First-principles data

H-covered Si$_{0.5}$Ge$_{0.5}$(100)-(2×1) in which both atoms of every dimer carry one H each, reaction Ge-H* + Ru(EtCp)2 → Ge-Ru(EtCp)* + EtCpH (Ru(EtCp)2 = bis(ethylcyclopentadienyl)ruthenium), surface cell area 1.22 nm² by r2SCAN+rVV10 (remark: one random arrangement of the alloy) -> zero-point correction to the transition-state energy (relative to the separated reactants) 0.05 eV
amorphous Si3N4 with 4.3 NH2 and 4.3 NH per nm², carrying the product of N-H* + Ru(acac)2(CO)2 → N-Ru(acac)(CO)2* + Hacac, reaction Ru(acac)(CO)2* + H2 → RuH(CO)2* + Hacac, 2.33 nm² cell by r2SCAN+rVV10 (remark: one patch of a glass that a learned potential made; the precursor's own reaction is doubtful; the slab has a lower form) -> zero-point correction to the transition-state energy (relative to the separated reactants) 0.11 eV